formula & symmetry & functional & remark & TaOI2–NbOI2 mixing energy (C2/m endmembers as reference) [meV per atom] \\
\hline
NbTaO2I4 & Cm, monoclinic & HSE06+D3 & doubtful: the cell and its end members may not have kept one structure & -3.507 \\